Computed values

Q: What does vdW-DF-C09 give for Re3SnGe2 in #191 (cell parameters taken from Mn3SnGe2)?
A: The density of states within about 0.2 eV of the Fermi energy is 0.753 states/eV per atom.

Task: estimate the r2SCAN result for CaAuB in #187 (cell parameters taken from CaIrB).
Answer: density of states within about 0.2 eV of the Fermi energy 0.546 states/eV per atom, orientationally averaged unscreened plasma frequency 7.066 eV, Drude ħω_p (ab-plane component) 8.519 eV, c-axis Drude plasma frequency 2.150 eV, orientation-averaged ρλ product 8.864 10⁻¹⁶ Ω m² and product of resistivity and electron mean free path in the ab plane 6.269 10⁻¹⁶ Ω m²